DFT results

- otherwise bare Al0.25Ga0.75N(10-10), reaction H* + H* → H2(g) (recombinative desorption) at two bonded surface atoms (Ga-H and N-H), 1.29 nm² cell: r2SCAN+rVV10 (remark: this method missed its lab check on barriers; one random arrangement of the alloy) ΔE‡ 2.49 eV, reverse reaction barrier relative to the adsorbed product state 0.69 eV
- α-cristobalite SiO2(101) with 4.9 single silanols per nm², etch step (*O)3Si(OH) + HF(g) → (*O)3SiF + H2O(g) (HF replacing OH, with a neighbouring group of the surface as the proton's relay), 1.63 nm² cell: ωB97M-V//r2SCAN+rVV10 with a CCSD(T) cluster correction (remark: r2SCAN+rVV10 missed its lab check on barriers) activation energy E_a, referenced to the adsorbed state 1.92 eV, transition state energy with respect to the separated reactants 1.31 eV, activation energy of the reverse reaction, measured from the adsorbed products 1.80 eV
- β-Si3N4(0001) with a NH2 coverage of 6.0 nm⁻² and a NH coverage of 6.0 nm⁻², etch step (*N)2(*NH)Si(NH2) + HF(g) → (*N)(*NH)SiF(NH2) + *NH (HF breaking the Si-N back bond (to *N)), 1.50 nm² cell: rev-vdW-DF2//r2SCAN+rVV10 (remark: r2SCAN+rVV10 missed its lab check on barriers; a higher saddle may lie on the way) activation energy E_a, referenced to the adsorbed state 1.86 eV, transition state energy with respect to the separated reactants 1.12 eV
- hydroxylated hexagonal La2O3(0001) surface with 10.0 OH/nm², reaction O-H* + Hf(NMe2)4 → O-Hf(NMe2)3* + HNMe2 (first ligand exchange), 1.20 nm² cell: RPBE//r2SCAN+rVV10 (remark: r2SCAN+rVV10 missed its lab check on barriers) E_a (relative to the adsorbed state) -0.29 eV, E_TS relative to separated reactants 1.09 eV, reverse reaction barrier relative to the adsorbed product state 0.58 eV, energetic span of the reaction path, desorption included (largest rise from any state to a later one) 1.38 eV
- Si(100)(2×1) with two F atoms per dimer (one on each Si), etch step (*O)(*Si)(*SiF)SiF + HF(g) → (*O)(*Si)SiF2 + *SiHF (HF breaking the Si-Si dimer bond; O inserted in one of its back bonds), 1.18 nm² cell: HSE06-D3(BJ)//r2SCAN+rVV10 with a ωB97M-V cluster correction (remark: r2SCAN+rVV10 missed its lab check on barriers) forward barrier from the adsorbed state 1.67 eV, TS energy relative to isolated reactants 1.35 eV, reverse barrier height 3.36 eV
- otherwise clean Si0.25Ge0.75(001)-2×1, reaction H* + H* → H2(g) (recombinative desorption) at neighbouring atoms of two dimers in one row (Si-H and Si-H), 2.51 nm² cell: RPBE//r2SCAN+rVV10 (remark: r2SCAN+rVV10 missed its lab check on barriers; one random arrangement of the alloy) ΔE‡ 1.87 eV, reverse reaction barrier relative to the adsorbed product state 0.48 eV
- clean Cu(111), reaction SiMe3* → SiMe2* + Me* (further dissociation; following SiMe3(NMe2) → SiMe3* + NMe2*; the grafted Si is bonded to three Cu of the surface), 0.88 nm² cell: r2SCAN+rVV10 (remark: not checked against measurements) ΔE‡ 1.09 eV, activation energy of the reverse reaction 0.36 eV
- clean Ge(001)-(2×1) surface, ε_xx = ε_yy = −3.0%, reaction SiH3CH3(g) → SiH2CH3* + H* (dissociative adsorption) at the two atoms of one dimer (bare Ge and bare Ge), 2.41 nm² cell: RPBE//r2SCAN+rVV10 (remark: r2SCAN+rVV10 missed its lab check on barriers) E_a (relative to the adsorbed state) 0.67 eV, E_TS relative to separated reactants 0.87 eV, activation energy of the reverse reaction 1.60 eV, maximum uphill energy along the reaction pathway, from any state to any later one 0.87 eV
- amorphous HfO2 with 6.7×10¹⁴ OH/cm², reaction Ru(EtCp)2 → Ru(EtCp)* + EtCp* (Ru(EtCp)2 = bis(ethylcyclopentadienyl)ruthenium), 1.19 nm² cell: r2SCAN+rVV10 (remark: this method missed its lab check on barriers; crowded by its periodic images; one patch of a glass that a learned potential made; the saddle may be that of another motion) activation energy E_a referenced to the adsorbed state 3.12 eV
- hydrogen-terminated Ge(001)-2×1 surface, reaction Si (second layer) + Ge (top layer) → Si (top layer) + Ge (second layer) (direct exchange between the top two layers; the two bonded atoms swap places directly, with no adatom or vacancy to help), 2.56 nm² cell: HSE06-D3(BJ)//r2SCAN+rVV10 with a ωB97M-V cluster correction (remark: not checked against measurements) ΔE‡ 3.26 eV, activation energy of the reverse reaction 3.41 eV
- CuCl2(001) facet, ligand transfer Cl* + Al(CH3)3 → CH3* + AlCl(CH3)2, which hands CH3 to a top Cu atom (originally bonded to 4 Cl), 1.67 nm² cell: rev-vdW-DF2//r2SCAN+rVV10 (remark: r2SCAN+rVV10 missed its lab check on barriers; a higher saddle may lie on the way; a lower magnetic state may exist; a lower path may exist; a spin crossing wasn't calculated; its electronic state is in doubt) activation energy E_a, referenced to the adsorbed state 0.60 eV, transition state energy with respect to the separated reactants 0.06 eV, activation energy of the reverse reaction, measured from the adsorbed products 1.00 eV, effective barrier including desorption, defined as the largest rise from any state to a later state 0.60 eV
- (2×2) oxygen-covered Ru(0001) surface at 1/4 monolayer coverage in hcp sites, reaction NH3 → NH2* + H* (dissociative adsorption), 1.01 nm² cell: r2SCAN+rVV10 (remark: this method missed its lab check on barriers) E_a (relative to the adsorbed state) 1.54 eV, E_TS relative to separated reactants -0.11 eV, activation energy of the reverse reaction 0.36 eV
- amorphous Al2O3 with 7.2×10¹⁴ OH/cm², reaction OH* + APTES → C9H22NO3Si* + H2O (APTES = (3-aminopropyl)triethoxysilane), 1.11 nm² cell: rev-vdW-DF2//r2SCAN+rVV10 (remark: r2SCAN+rVV10 missed its lab check on barriers; a lower path may exist; crowded by its periodic images; one patch of a glass that a learned potential made; the slab has a lower form) activation energy E_a referenced to the adsorbed state 1.57 eV, E_TS relative to the separated reactants -0.51 eV
- clean Si(001)-(2×1) surface, ε_xx = ε_yy = +1.5%, reaction Sn (second layer) + Si (top layer) → Sn (top layer) + Si (second layer) (direct exchange between the top two layers; the two bonded atoms swap places directly, with no adatom or vacancy to help), 2.44 nm² cell: r2SCAN+rVV10 (remark: not checked against measurements; a bare dimer is flat rather than buckled in some state; on this stretched face a flat dimer may be lower) ΔE‡ 1.29 eV, reverse reaction barrier measured from an intermediate 1.73 eV
- clean anatase TiO2(101), etch step HCl(g) → Cl (on 1 Ti) + H (on 1 O) (HCl splitting its H-Cl bond, starting over Ti and O), 1.16 nm² cell: RPBE//r2SCAN+rVV10 (remark: not checked against measurements) activation energy E_a, referenced to the adsorbed state 0.07 eV, transition state energy with respect to the separated reactants 0.05 eV, activation energy of the reverse reaction 0.46 eV
- clean C54-TiSi2(001), reaction Hf(OtBu)4 → Hf(OtBu)3* + OtBu* (Hf(OtBu)4 = tetrakis(tert-butoxo)hafnium), 1.57 nm² cell: optB88-vdW//r2SCAN+rVV10 (remark: r2SCAN+rVV10 missed its lab check on barriers; the saddle may be that of another motion; the slab has a lower form) activation energy E_a referenced to the adsorbed state 0.77 eV, E_TS relative to the separated reactants -2.76 eV